First-principles data

compound; symmetry; system; method; remark; result
tetragonal Sc2PtAg; P4/mmm; -; TM; doubtful; density of states within about 0.2 eV of the Fermi level 0.692 states/eV per atom
rhombohedral GaGeSb; R-3m; -; HSE06; -; density of states within about 0.2 eV of the Fermi level 0.037 states/eV per atom
orthorhombic La2Pt4ZnAg3; C222; +2% (100) biaxial strain, out-of-plane dimension fixed; rev-vdW-DF2; -; density of states within about 0.2 eV of the Fermi level 0.369 states/eV per atom
monoclinic WTlOBr4; C2/m; +1.6% (100) biaxial strain, out-of-plane dimension fixed; v2-sregTM; -; density of states within about 0.2 eV of the Fermi level 0.903 states/eV per atom
tetragonal HgPdAu6; I4/mmm; -; r2SCAN; doubtful; density of states within about 0.2 eV of the Fermi level 0.301 states/eV per atom
cubic ZrPt3B; Pm-3m; -; PBEsol+SOC; -; density of states within about 0.2 eV of the Fermi level 0.781 states/eV per atom
Zr2Co2Ag; Immm; -; AM05; -; "density of states within about 0.2 eV of the Fermi level 0.904 states/eV per atom; spin polarisation near the Fermi level -4.01 %; largest spin moment on one atom 0.303 μB"
tetragonal HfNbZn6; P4/mmm; -; LDA (VWN); -; density of states within about 0.2 eV of the Fermi level 0.496 states/eV per atom